Calculated properties

Calculations on the Si-terminated (021) surface of C49-TiSi2 containing one As-on-Ti point defect at a depth of 1.0 Å (axes a < c < b, As relaxes off the site) with rev-vdW-DF2 (remark: this method missed its lab check on pure metals; the real surface would probably be partly covered by its own adatoms) yield a substitution energy (As taken from gaseous AsH3 minus 3/2 H2, Ti returned to solid Ti) of 1.69 eV.
Calculations on Ca incorporated on the Al sublattice adjacent to Hf incorporated on the Al sublattice in sapphire (Al2O3) (charge -2, atom: O with 2 Al at 1.82 Å, 1 Ca at 2.08 Å and 1 Hf at 2.09 Å, 2.1 Å from the defect) with r2SCAN ΔSCF (remark: such values missed their lab check) yield a core-level O 1s binding-energy shift (relative to the perfect crystal) of -2.02 eV, an initial-state part of the O 1s shift (relative to the perfect crystal) of -1.89 eV and a final-state (screening) part of the O 1s shift (relative to the perfect crystal) of -0.13 eV.
With r2SCAN meta-GGA, we obtain for the Si interstitial in rhombohedral perovskite LaAlO3 (in the lowest form on its migration path) (remark: rough, as the host's stress is far from linear; depends on the cell's size; a rival form or path lies close; not checked against measurements) a lowest principal value of the elastic dipole (positive if it expands the crystal) (charge 0) of 23.5 eV, a middle principal value of the elastic dipole (positive if it expands the crystal) (charge 0) of 27.3 eV and a highest principal value of the elastic dipole (positive if it expands the crystal) (charge 0) of 35.2 eV.
With HSE06 hybrid DFT, we obtain for P incorporated on the C sublattice adjacent to the O interstitial in 4H-SiC [P63mc] (4H polytype, charge 0, spin 1/2, on the quasi-cubic site of C, about C1 symmetry, nucleus: P with 1 O at 1.56 Å and 3 Si at 2.11 to 2.14 Å, part of the defect, 2.91 Å from the atom with the most spin) (remark: this charge is never the stable one; probably depends on the cell's size; sensitive to the k-mesh) a net spin on the atom (in its Voronoi cell) of 0.052 electrons, a net s spin on the atom (in its PAW sphere) of 0.006 electrons, a net p spin on the atom (in its PAW sphere) of 0.020 electrons and a net d spin on the atom (in its PAW sphere) of 0.005 electrons.
With r2SCAN + Landauer transport, we obtain for O at the Σ9 symmetric tilt GB in fcc Ir with boundary plane (114) and tilt axis [1-10] (substituting for Ir, 0.8 solute atoms per nm²) (remark: this method missed its lab check on pure metals' clean boundaries; a lower structure may exist; may not be converged) a specific resistance added to the clean boundary's of 0.027 fΩ m², a specific resistance of 0.577 fΩ m², a mean electron reflection probability of 54.1 % and a Landauer conductance per area of 0.9377 ×10¹⁵ S/m².
Calculations on Ti migration by the vacancy mechanism in MoC [P-6m2] (on Mo's site, paired with a vacancy of Mo) with r2SCAN meta-GGA (remark: not checked against measurements; activation energies built on it missed their lab check) yield a migration barrier (within the (001) plane) of 3.01 eV, a upper bound on the migration barrier (in all three dimensions) of 3.34 eV and a top of the highest hop in which the guest moves (above the lowest guest-vacancy pair) of 1.74 eV.
With HSE06 hybrid DFT, we obtain for N incorporated on the P sublattice in ordered Ga0.25Al0.75P [P-43m] (an ordered alloy) an only stable charge of 0.00 e.
Calculations on gaseous InMe3(NH3) (name: amminetrimethylindium) with binary-encounter-Bethe (BEB) theory on G0W0 levels//ωB97X-D3(BJ) (remark: not checked against measurements) yield an electron-impact ionization rate coefficient (Maxwellian electrons, kT = 2 eV) of 7.3e-16 m³/s, an electron-impact ionization rate coefficient (Maxwellian electrons, kT = 3 eV) of 5e-15 m³/s, an electron-impact ionization rate coefficient (Maxwellian electrons, kT = 5 eV) of 2.9e-14 m³/s and an electron-impact ionization rate coefficient (Maxwellian electrons, kT = 10 eV) of 1.4e-13 m³/s.
With r2SCAN+rVV10, we obtain for H-covered NbN(100) at a coverage of 20.6 H atoms/nm², starting from the clean surface (0.78 nm² cell) (remark: a rebuilt layer, which a real surface needn't reach) a work function of 2.33 eV and a change in work function from the unmodified surface of -0.85 eV.
Calculations on polar Pca2₁ Hf0.25Zr0.75O2 containing Gd on 6.25% of cation sites together with compensating O-site vacancies on 1.56% of O sites (stress-free, one quasi-random Zr23Hf7Gd2O63 cell) with r2SCAN+rVV10 (remark: not checked against measurements) yield a Hill bulk modulus of 206 GPa and a Hill shear modulus of 102 GPa.
With LC-ωPBE-D3(BJ)/SMD//B3LYP-D4, we obtain for hydrolytic cleavage of the silicon–oxygen bond of the SiO2 model compound Si(OH)3-OSi(OH)2F by H3O⁺ in aqueous acid (3 further explicit waters, etchant at 1 mol/L, associative path) (remark: this method missed its lab check; probably too high, as the hydronium must stay beside the bond) a Gibbs energy of the reactant complex relative to the separated reactants (25 °C) of 38.4 kJ/mol, a Gibbs energy of the first transition state relative to the separated reactants (Si-O forms and H transfer, 25 °C) of 69.0 kJ/mol, a Gibbs energy of the first intermediate relative to the separated reactants (adduct, 25 °C) of 61.0 kJ/mol, a Gibbs energy of the second transition state relative to the separated reactants (2 H transfers, 25 °C) of 87.1 kJ/mol, a Gibbs energy of the second intermediate relative to the separated reactants (adduct, 25 °C) of 86.9 kJ/mol and a Gibbs energy of the product complex relative to the separated reactants (25 °C) of 55.2 kJ/mol.
Calculations on MeOH adsorbed on α-cristobalite SiO2(101) with 4.9 Cl per nm² (coverage 0.61 per nm², intact) with rev-vdW-DF2//r2SCAN+rVV10 (remark: not checked against measurements) yield an adsorption energy (negative if bound) of -0.31 eV.
Calculations on the recoil ejection of S from the surface of reconstructed m-HfO2(001) with S_O substitutions at 2.8 nm⁻², introduced after reconstruction of the bare surface (kick along the outward normal to the S atom, which has 2 S-Hf bonds to the surface and is outermost, 1.06 nm² cell at 0 K, one trajectory after a recoil of 8.662 eV) with r2SCAN molecular dynamics yield a kinetic energy of the S along the normal (at 7.59 fs) of 7.73 eV, a kinetic energy of the S along the normal (at 15.97 fs) of 5.71 eV, a kinetic energy of the S along the normal (at 24.22 fs) of 3.92 eV, a kinetic energy of the S along the normal (at 36.74 fs) of 2.22 eV, a kinetic energy of the S along the normal (at 53.17 fs) of 1.40 eV and a kinetic energy of the S along the normal (at 71.17 fs) of 0.98 eV.
With HSE06 hybrid DFT, we obtain for an O vacancy with added F near the interface of amorphous SiO2 on β-Ga2O3(-201) (1.0 Å into the β-Ga2O3 from interface 1) (remark: one site in one model; not checked against measurements) a binding energy (positive if bound) relative to interstitial F 6.3 Å into the β-Ga2O3 (Fermi level at the VBM of β-Ga2O3) of 4.23 eV, a binding energy (positive if bound) relative to interstitial F 6.3 Å into the β-Ga2O3 (Fermi level at mid-gap of β-Ga2O3) of 4.23 eV and a binding energy (positive if bound) relative to interstitial F 6.3 Å into the β-Ga2O3 (Fermi level at the CBM of β-Ga2O3) of 0.81 eV.
With LAK on r2SCAN geometries, we obtain for an O atom (neighbours Ga at 1.92 Å (which has 5 O), Zn at 2.07 Å (4 O), In at 2.12 Å (4 O), Zn at 2.25 Å (5 O); 3.31 Å from the defect) at an O vacancy (charge 0; the missing O was bonded to 3 In; nearest metals In at 1.9 Å, In at 1.9 Å, In at 2.3 Å, Zn at 3.5 Å and Zn at 3.5 Å) in amorphous indium gallium zinc oxide with an atomic ratio of In:Ga:Zn = 3:1:2 (remark: such values missed their lab check; a learned potential made the glass; the sign means little, as η is near 1) a quadrupole coupling C_Q of ¹⁷O of 3.26 MHz and a field-gradient asymmetry η of 0.83.
Calculations on I trapped at a vacancy of Ni in NiSi [Pnma] with PBEsol on rescaled r2SCAN geometries (remark: not checked against measurements; the lowest interstitial has a host atom off its site, which may take a high barrier to reach; the small cell strains the interstitial, raising its energy) yield a log10 of the vacancies per host atom needed to trap half of the I (100 °C) of -30.0, a log10 of the vacancies per host atom needed to trap half of the I (400 °C) of -16.7 and a log10 of the vacancies per host atom needed to trap half of the I (800 °C) of -10.6.